Computed values

ordered Sn0.5Ge0.25Si0.25 (space group Pmm2, No. 25) (+1.5% biaxial strain in the (001) plane) was studied in DFT (PBEsol), where its average volume per atom equals 28.1 Å3/atom.

ordered Mg0.5Cd0.5GeP2 (space group I-4, No. 82) was studied in r2SCAN meta-GGA, where its average volume per atom equals 22.2 Å3/atom.

ZrHf2SSe5 (space group P3m1, No. 156) (-1% uniaxial strain along [11-20]) was studied in rVV10, where its average volume per atom equals 25.2 Å3/atom.

Within DFT (PBEsol), HfAu (space group P4/nmm, No. 129) is found to have an average volume per atom of 18.8 Å3/atom.